Compound; Symmetry; Method; √⟨u_a²⟩ of Bi at 298 K [Å]; rms displacement of Bi along the b axis at 298 K [Å]; Root mean square atomic displacement (Bi, ∥ c, 298 K) [Å]; √⟨u_a²⟩ of Ru at 298 K [Å]; rms displacement of Ru along the b axis at 298 K [Å]; Root mean square atomic displacement (Ru, ∥ c, 298 K) [Å]
BiRuTe; P2_1/c; DFT-r2SCAN; 0.070; 0.068; 0.071; 0.061; 0.059; 0.060